First-principles data

crystal & system & method & remark & result \\
\hline
reaction Si(CH3)2(N(CH3)2)* → N(CH3)2* + Si(CH3)2* on W(110) & - & RPBE//rev-vdW-DF2 & not checked against measurements & reaction energy E_rxn, non-interacting separate adsorbates -0.17 eV \\
*CH2CHCO → *CH2CCO + *H over Rh(111) & - & RPBE//rev-vdW-DF2 & not checked against measurements & reaction energy E_rxn, non-interacting separate adsorbates 0.10 eV \\
the reaction HCN* → CN* + H* on Mo/Si-terminated tetragonal MoSi2(110) & - & r2SCAN+rVV10//rev-vdW-DF2 & not checked against measurements & reaction energy E_rxn, non-interacting separate adsorbates 1.01 eV \\
amorphous Zr2Al2O7 & reaction Zr-O + H2O → Zr-OH + H-O of one molecule with one Zr-O bond, at one 2.38 Å bond picked as typical, with the attacked Zr bonded to 7 O, and the leaving O to 1 Al and 3 Zr at angles of 87°, 90° and 129° to the bond & r2SCAN on r2SCAN+rVV10 geometries & the same calculation in r2SCAN+rVV10 missed its lab check on reaction energies; a learned potential made the glass; other bonds change too; the search is unsure in glasses with a metal; the molecule splits at another bond first; the attacked bond doesn't fully break & ΔE_rxn (vs. free molecule + empty glass, negative = favourable) 1.58 eV \\
clean Mo(110) surface & reaction aniline → NHPh* + H* (by N-H scission), 1.12 nm² supercell & optB88-vdW//r2SCAN+rVV10 & not checked against measurements & energy of the adsorbed products relative to the separated reactants, with surface annealing -3.16 eV \\
reaction Ru(tmm)* → Ru* + tmm* on Ru(10-15) & tmm: trimethylenemethane & optB88-vdW//rev-vdW-DF2 & this method puts whole depositions too far uphill & reaction energy E_rxn, non-interacting separate adsorbates -0.06 eV \\
clean Pt(111) surface & reaction Hacac → acac* + H* (by O-H scission; Hacac = acetylacetone (enol)), 1.07 nm² supercell & r2SCAN+rVV10 & not checked against measurements; its electronic state is in doubt & energy change of reaction from isolated reactants to adsorbed products -1.00 eV \\
NH2/NH3-terminated AlN(0001), with NH2 on 3/4 and NH3 on 1/4 of the topmost Al atoms & reaction N-H* + MoO2Br2 → N-MoOBr2(OH)*, 1.00 nm² supercell & rev-vdW-DF2//r2SCAN+rVV10 & not checked against measurements; other bonds change too; the polar slab has an unscreened field & energy of the adsorbed products relative to the separated reactants, with surface annealing -0.76 eV \\
elementary step Ir(C2H4)(acac)* → Ir(C2H4)* + acac* over the Ir(211) slab & acac: acetylacetonate & optB88-vdW//rev-vdW-DF2 & this method puts whole depositions too far uphill & reaction energy E_rxn, non-interacting separate adsorbates -0.55 eV \\
H/Si(001)-(2×1), H-covered everywhere but the reaction site & reaction SiH3* + H* → SiH2* + H2(g) (elimination from an adsorbed fragment; the group's H leaves with the other site's H) at the two atoms of one dimer (Si-SiH3 and Si-H), 2.36 nm² surface cell & r2SCAN+rVV10 & not checked against measurements; the path's product lies well above the lowest & reaction energy ΔEr to the isolated products 2.66 eV; energy of reaction to the adsorbed products (desorption not included) 2.64 eV; energy needed to release the adsorbed product into the gas phase 0.02 eV \\
the reaction Cu(iPr-amd)* → Cu* + iPr-amd* on Al-terminated θ-CuAl2(001) & iPr-amd: N,N'-diisopropylacetamidinate & r2SCAN+rVV10//rev-vdW-DF2 & this method puts whole depositions too far uphill; the surface itself rearranges & reaction energy E_rxn, non-interacting separate adsorbates -0.16 eV \\
Cl atom transfer from adsorbed TiCl2 to the Al-terminated Al3Ti(110) surface, leaving TiCl* & - & RPBE//rev-vdW-DF2 & this method puts whole depositions too far uphill & reaction energy E_rxn, non-interacting separate adsorbates 0.40 eV \\
hydroxylated monoclinic ZrO2(-111) surface with a bridging OH density of 4.5 nm⁻² & reaction O-Zr(C5H5)(NMe2)2* + O → O-Zr(C5H5)(NMe2)(NMeCH2)* + OH (hydrogen abstraction by a radical; following O-H* + ZrCp(NMe2)3 → O-Zr(C5H5)(NMe2)2* + HNMe2; the grafted Zr is bonded to two O of the surface), 1.33 nm² surface cell & ωB97M-V//r2SCAN+rVV10 & not checked against measurements & net reaction energy including product desorption, from separated reactants to separated products -0.81 eV \\
amorphous SiO2 surface with 1.4 free OH/nm² & etch step (*O)3SiF + HF(g) + HF(g) → (*O)2SiF2 + *OH + HF(g) (HF breaking the Si-O back bond, with a second HF as the proton's relay), attack on the 1.65 Å bond of the Si with pre-reaction bonds to F (1.58 Å) and O (1.63, 1.63, 1.65 Å), in a cell of 1.45 nm² & rev-vdW-DF2//r2SCAN+rVV10 & not checked against measurements; one patch of a glass that a learned potential made; one site of one small amorphous model; other bonds change too; the surface is metastable, as it has a lower form & reaction energy ΔEr (free reactants → free products) -1.78 eV; reaction energy from separated reactants to adsorbed products -2.24 eV; energy required to desorb the volatile reaction product 0.45 eV \\
reaction C6H6* → cyclo[CCHCHCHCHCH]* + H* on N/Ti-terminated TiN(100) & - & optB88-vdW//rev-vdW-DF2 & not checked against measurements & reaction energy E_rxn, non-interacting separate adsorbates 1.07 eV \\
OH/NH-covered β-Si3N4(0001), with 6.0 OH nm⁻² and 6.0 NH nm⁻² & reaction N-H* + Hf(OiPr)4 → N-Hf(OiPr)3* + iPrOH (Hf(OiPr)4 = tetraisopropoxohafnium), 1.50 nm² supercell & rev-vdW-DF2//r2SCAN+rVV10 & not checked against measurements; the slab has a lower form & energy change of reaction from isolated reactants to adsorbed products -0.64 eV; net reaction energy with reactants and products at infinite separation -0.22 eV; ΔE, separated reactants → separated products, annealed surface -0.38 eV; energy cost of desorbing the volatile by-product 0.43 eV \\
model native oxide of W: a-WO3, 4.1 OH nm⁻² & reaction Ru(EtCp)2 → C14H17Ru* + H* (by C-H scission; Ru(EtCp)2 = bis(ethylcyclopentadienyl)ruthenium), 1.46 nm² supercell & optB88-vdW//r2SCAN+rVV10 & not checked against measurements; one patch of a glass that a learned potential made & energy change of reaction from isolated reactants to adsorbed products 0.17 eV \\
formation of SiH3SiH2* and HCl* from Si2H6* and Cl* on the Si-terminated (021) surface of C49-TiSi2 (lattice constants a < c < b) & - & RPBE//rev-vdW-DF2 & not checked against measurements & reaction energy E_rxn, non-interacting separate adsorbates 0.40 eV \\
monolayer MoS2, with one top S in 16 missing & etch step NF3(g) → F (on 2 Mo) + NF2 (near the surface, with no covalent bond to it) (NF3 breaking its N-F bond), 1.40 nm² surface cell & r2SCAN+rVV10 & not checked against measurements; the path was followed in a higher electronic state & reaction energy from separated reactants to product -2.11 eV \\
amorphous Ta2O5 with 4.7 OH per nm² & reaction O-H* + O-Hf(NMe2)3* → (O)2Hf(NMe2)2* + HNMe2 (later ligand exchange; following O-H* + Hf(NMe2)4 → O-Hf(NMe2)3* + HNMe2; the grafted Hf is bonded to one O and one OH of the surface), 1.27 nm² cell & r2SCAN+rVV10 & not checked against measurements; one patch of a glass that a learned potential made; the initial surface has a lower form & reaction energy ΔEr to the isolated products 0.71 eV; ΔE_rxn (separated products, best site found) -0.23 eV; energy of reaction to the adsorbed products (desorption not included) -1.11 eV \\
clean Cu(111) surface & reaction Mo(cht)(CO)3 → Mo(cht)(CO)2* + CO* (Mo(cht)(CO)3 = tricarbonyl(cycloheptatriene)molybdenum), 0.88 nm² supercell & optB88-vdW//r2SCAN+rVV10 & not checked against measurements & energy of the adsorbed products relative to the separated reactants, with surface annealing -1.40 eV \\
the reaction CH3C(CH2)NC(CH3)NC(CH2)CH3* → CH3C(CH2)NC(CH3)NC(CH2)CH2* + H* on Ni-terminated δ-Ni2Si(100) (axes b < a < c) & - & rev-vdW-DF2 & not checked against measurements & reaction energy E_rxn, non-interacting separate adsorbates 0.29 eV \\